Simulation summary

With HSE06 on r²SCAN geometries, we obtain for an O atom (bonded to 2 In and 1 Ga; 2.60 Å from the defect) at an O vacancy holding one H (charge -1; as H on metal; the missing O was bonded to 2 In and 2 Ga; nearest metals Ga at 1.8 Å, Ga at 2.3 Å, In at 2.5 Å, Zn at 3.4 Å and In at 3.5 Å) in amorphous InGaZnO4 cooled from the melt at 270 K/ps (remark: such values missed their lab check; a learned potential made the glass; the structure isn't a minimum in HSE06; it may ionize in a larger cell; metals trap two of the electrons, and in HSE06 such forms are almost never as stable as charge +1; includes a lasting rearrangement of the glass) a ¹⁷O quadrupolar coupling constant C_Q of 4.53 MHz.